DFT results

rhombohedral AlBNSb(11$\bar{2}$0) surface (R3m, No. 160), 6.8 Å thick by DFT-LDA => ionization potential (IP) 4.53 eV
CsSbF6 (R-3), (11-20) surface, 3.8 Å film by DFT-LDA => ionization potential (IP) 9.71 eV
AlGaCl6, sheet by DFT (PBEsol) => ionization potential (IP) 7.90 eV
Ga3Al2P5 (R3m), (11-20) surface, 7.7 Å film by PBE+D3 => ionization potential (IP) 5.66 eV
orthorhombic CrGaS$_2$Br$_2$ (Pmm2, No. 25), two-dimensional crystal, 1L by DFT (PBEsol) => ionization potential (IP) 5.83 eV
trigonal Ga$_3$AsSb$_2$(11$\bar{2}$0) surface (P3m1, No. 156), 4.2 Å thick by DFT (PBEsol) => ionization potential (IP) 4.96 eV
4H-ZnS(10$\bar{1}$0) surface (P6$_3$mc, No. 186), 13.3 Å thick by HSE06@PBE => ionization potential (IP) 6.66 eV [experiment: ZnS (phase not stated): ionisation energy = 7.5 eV]
monoclinic CoNiBr$_4$ (C2/m, No. 12), two-dimensional crystal, 2L by HSE06 hybrid DFT => ionization potential (IP) 7.24 eV
Hg2SSe (P3m1), (11-20) surface, 6.4 Å film by PW91 => ionization potential (IP) 5.59 eV
SnPtS$_2$TeSe, two-dimensional crystal by LAK => ionization potential (IP) 5.12 eV
cubic GeTe (Fm-3m), (100) surface, 6.0 Å film by r2SCAN meta-GGA => ionization potential (IP) 4.01 eV
tetradymite-type Sb$_2$SeTe$_2$, two-dimensional crystal, 3L by DFT-LDA => ionization potential (IP) 4.96 eV